DFT results

- low-density amorphous structure of InGaZnO4 at 4.75 grams per cubic centimetre, O atom (neighbours Ga at 1.91 Å (which has 4 O), In at 2.05 Å (5 O), In at 2.25 Å (5 O), In at 2.65 Å (6 O)), defect-free, melt-quenched sample 2, broadened by 1 eV, energy scale aligned to the experimental peak of ZnO: r²SCAN with half a core hole (remark: not checked against measurements; a learned potential made the glass) maximum cross-section σ_max of the 1st of 3 O K-edge absorption peaks 0.88 Mb, peak absorption cross section at the oxygen K edge (2nd peak out of 3) 0.97 Mb, oxygen K-edge X-ray absorption cross section at peak 3 of 3 1.02 Mb